DFT results

| Compound | Symmetry | Case | Theory | Result |
|---|---|---|---|---|
| ordered GeTe0.8S0.2 | Imm2 | (010)-oriented surface, a different cut | r²SCAN+rVV10 | surface energy per unit area 0.34 J m-2 |
| Mo1 S3 Ti1 | P21/m | - | HSE | calculated band-gap energy 0.00 eV |
| Al1 Pd1 Sc2 | Fm-3m | (331)-oriented surface | r²SCAN | vacuum work function 3.62 eV |
| cubic BaZrO3 | Pm-3m | - | r²SCAN | magnetic moment 0.00 μ_B/atom |